First-principles data

| crystal | space group | system | method | N(E) within ~0.4 eV of EF [states/eV per atom] |
|---|---|---|---|---|
| Sc2AgGa2 | C2/m | Zr substituting for Sc (next to 4 Ag and 6 Ga), 1 in 12 | DFT-PBEsol | 0.674 |